{"formula": "LaLuY2O6", "sg": "P3m1, #156", "xc": "RPBE", "theoretical E_g [eV]": 4.04}
{"formula": "rutile GeO2", "case": "(100) slab, t_film = 6.6 Å", "measured": "bulk GeO2 (rutile, P42/mnm): band gap = 4.68 eV", "xc": "HSE06@PBE", "theoretical E_g [eV]": 4.06}
{"formula": "Li2HCl", "sg": "R-3m, #166", "case": "(11-20) slab, t_film = 15.0 Å", "xc": "r2SCAN", "theoretical E_g [eV]": 4.33}
{"formula": "NaLiTa2O6", "sg": "R3, #146", "xc": "PBEsol", "theoretical E_g [eV]": 4.47}